Computed values

When a Ga atom (bonded to 4 O; 3.38 Å from the defect) at an O vacancy (charge +2; the missing O was bonded to 1 Ga and 2 Zn; nearest metals Zn at 2.4 Å, Zn at 2.6 Å, Ga at 2.8 Å, Ga at 3.4 Å and Ga at 3.4 Å) in amorphous InGaZnO_x (In/Ga/Zn molar ratio 1/3/2) is calculated with r²SCAN (remark: such values missed their lab check; a learned potential made the glass), the ⁷¹Ga quadrupole coupling constant (C_Q) is 9.8 MHz and the asymmetry ηQ of the quadrupole coupling tensor is 0.26.

When a Ga atom (bonded to 4 O; 3.66 Å from the defect) at interstitial H (charge +1; as a hydroxyl; nearest metals Ga at 2.3 Å, Zn at 2.4 Å, Ga at 2.5 Å, Zn at 2.7 Å and Ga at 2.9 Å) in amorphous InGaZnO_x (In/Ga/Zn molar ratio 1/2/1) is calculated with LAK on r2SCAN geometries (remark: such values missed their lab check; a learned potential made the glass), the ⁷¹Ga quadrupole coupling constant (C_Q) is 24.2 MHz.

When a Ga atom (bonded to 4 O at 1.80 to 1.89 Å) in amorphous InGaZnO_x (In/Ga/Zn molar ratio 2/3/1) (melt-quench model no. 2, without defects) is calculated with r2SCAN with semicore states (remark: such values missed their lab check; a learned potential made the glass), the ⁷¹Ga quadrupole coupling constant (C_Q) is -16.7 MHz.

When a Ga atom (bonded to 4 O; 3.43 Å from the defect) at an O vacancy holding two H (charge +2; as one H on metal and a hydroxyl; the missing O was bonded to 2 Ga and 1 Zn; nearest metals Ga at 1.8 Å, Zn at 1.9 Å, Ga at 2.0 Å, Ga at 3.2 Å and Ga at 3.4 Å) in amorphous InGaZnO_x (In/Ga/Zn molar ratio 1/1/4) is calculated with LAK on r2SCAN geometries (remark: such values missed their lab check; a learned potential made the glass), the ⁷¹Ga quadrupole coupling constant (C_Q) is 33.9 MHz.